First-principles data

When Rb3TlRe4Se10 [R3] is calculated with hybrid DFT (HSE06), the theoretical E_gap is 1.82 eV. We ran hybrid DFT (HSE06) on Na2WO3(TeO3) [P213] and found that its theoretical E_gap is 4.89 eV. When Ti2NbZnB4 [P-6m2] is calculated with DFT (r2SCAN), the theoretical E_gap is 0.00 eV. We ran DFT (r2SCAN) on Cu3Zn3In [I4mm] and found that its theoretical E_gap is 0.00 eV. We ran hybrid DFT (HSE06) on LaAl2N3 [Cmc21] and found that its theoretical E_gap is 2.77 eV. When Mg4GeSe5 [I4/m] is calculated with hybrid DFT (HSE06), the theoretical E_gap is 1.55 eV. When CaPt2Be2 [I4/mmm] is calculated with DFT (r2SCAN), the theoretical E_gap is 0.00 eV. When ordered In0.2Al0.8As [C222_1] is calculated with hybrid DFT (HSE06), the theoretical E_gap is 2.10 eV.